| crystal | case | theory | remark | result |
|---|---|---|---|---|
| a-In–Ga–Zn–O with cation ratio In:Ga:Zn = 1:2:1 | Ga atom (bonded to 4 O; 3.19 Å from the defect) at an O vacancy holding one H (charge +1; as H on metal; the missing O was bonded to 1 In, 1 Ga and 1 Zn; nearest metals Ga at 1.8 Å, Zn at 2.3 Å, In at 2.6 Å, Ga at 3.2 Å and Zn at 3.3 Å) | HSE06 on r2SCAN geometries | such values missed their lab check; a learned potential made the glass | C_Q(⁷¹Ga) -9.6 MHz |
| a-In-Ga-O (cation ratio In:Ga = 1:5) | Ga atom (bonded to 4 O and 1 H; to 4 O without the defect; 2.11 Å from the defect) at an O vacancy holding one H (charge -1; as H on metal; the missing O was bonded to 1 In and 2 Ga; nearest metals Ga at 1.3 Å, Ga at 1.8 Å, In at 2.4 Å, Ga at 3.1 Å and Ga at 3.6 Å) | DFT-r2SCAN | such values missed their lab check; a learned potential made the glass; the structure isn't a minimum in HSE06; it may ionize in a larger cell; metals trap two of the electrons, and in HSE06 such forms are almost never as stable as charge +1 | C_Q(⁷¹Ga) -17.4 MHz; asymmetry parameter of the nuclear quadrupole interaction 0.61 |